Simulation summary

| formula | symmetry | system | method | remark | result |
|---|---|---|---|---|---|
| gas-phase dissociative ionization e⁻ + Ti(OMe)4(SMe2) → Ti(OMe)3(SMe2)⁺ + OCH3 + 2 e⁻ | - | - | PBE0-D3(BJ)//ωB97X-D3(BJ) | not checked against measurements | minimum energy thermochemically required for the reaction at 0 K 8.65 eV |
| α-Al2O3 | R-3c | Ru on Al's site, charge 0, spin 1/2, about C3 symmetry, nucleus: Ru with 6 O at 2.00 to 2.03 Å, part of the defect and with the most spin | PBEsol on HSE06 geometries | transition-metal guests' couplings missed their lab check; the orbital term is left out, and may be large | isotropic hyperfine coupling constant a_iso for ruthenium-101 47.9 MHz; axial component b of the ¹⁰¹Ru hyperfine tensor (A∥ = A_iso + 2b) -35.4 MHz |
| bare anatase-phase TiO₂ (101) substrate | - | surface Ti atom (bonded to 5 O, and to S of the adsorbate; 0.8 Å below the adsorbate-free surface's top heavy atom) beside intact adsorbed thiophene, surface concentration Γ = 0.86 nm⁻² | r²SCAN ΔSCF on r²SCAN+rVV10 geometries | its lab check passed, but had no case like this; less sure, as electrons probably drifted into a level that the hole pulls down; less sure for a transition metal in a compound | Ti 2p3/2 chemical shift referenced to the substrate's own Ti 2p3/2 line -0.14 eV; Ti 2p3/2 core-level shift from the substrate line (final-state part only) 0.12 eV |
| zinc-blende ZnSe | - | Hᵢ defect, charge -1, atom: Zn with 1 H at 1.75 Å, 4 Se at 2.46 to 2.90 Å and 1 Zn at 2.95 Å, 1.8 Å from the defect | HSE06 ΔSCF on r²SCAN geometries | such values missed their lab check, which had only other elements | Zn 2p core-level binding energy shift from the defect-free crystal -0.76 eV |